Simulation summary

rock-salt SnP | PBE | average DOS within approximately ±0.4 eV of the Fermi level 0.354 states/eV per atom | Hill shear modulus 38.11 GPa | polycrystalline Young's modulus (Hill) 97.68 GPa | elastic stiffness constant C11 156.1 GPa | elastic stiffness constant C12 33.75 GPa | elastic stiffness constant C44 27.48 GPa
AlV2C MAX phase in P63/mmc, point defect Cl_C, with 25% chlorine | r²SCAN | average DOS within approximately ±0.4 eV of the Fermi level 0.631 states/eV per atom
1T-NiTe2 in P-3m1, point defect Pb_Ni, 1/9 substitution | LAK | average DOS within approximately ±0.4 eV of the Fermi level 0.523 states/eV per atom
Si2CGe in P3m1 | PBEsol | average DOS within approximately ±0.4 eV of the Fermi level 0.236 states/eV per atom
NiCo in R-3m | PBEsol | average DOS within approximately ±0.4 eV of the Fermi level 1.155 states/eV per atom | spin polarization around the Fermi energy -68.27 % | highest spin moment of any atom 1.706 μB; vs observed: NiCo (Fm-3m): ordered moment 1.8 μB (for Co, neutron diffraction)
t-Bi2Pt, point defect V_Bi^0 (site 3 of 3), calculated in a cell of 27 atoms | PBE | average DOS within approximately ±0.4 eV of the Fermi level 0.465 states/eV per atom
Ti in Im-3m | r²SCAN | average DOS within approximately ±0.4 eV of the Fermi level 2.169 states/eV per atom
TaWO4 in P-421m | r2SCAN+rVV10 | average DOS within approximately ±0.4 eV of the Fermi level 0.336 states/eV per atom
ZrHfCN in R3m, point defect C_N^0, calculated in a cell of 28 atoms | r2SCAN+rVV10 | average DOS within approximately ±0.4 eV of the Fermi level 0.213 states/eV per atom
Mo6IrCu in P4/mmm, W substituting for Mo (next to 4 Ir and 8 Mo), 16.7% W | r²SCAN | average DOS within approximately ±0.4 eV of the Fermi level 0.758 states/eV per atom
LiBC5 in Amm2, point defect B_C^0 (site 1 of 3), calculated in a cell of 28 atoms | WC | average DOS within approximately ±0.4 eV of the Fermi level 0.074 states/eV per atom
NbSiAs in P4/nmm | r2SCAN+rVV10 | average DOS within approximately ±0.4 eV of the Fermi level 0.221 states/eV per atom